Calculations on BiSbTe3 [R3m] with PBE+D3(BJ) yield a lattice parameter along the a axis of 4.330 Å and a cell parameter along the c axis of 30.05 Å. Calculations on CoNiSi2 (0 1 0) [Pmc21, no. 26] (d_slab = 17.3 Å) with GGA-PBEsol yield an electron work function of 4.25 eV.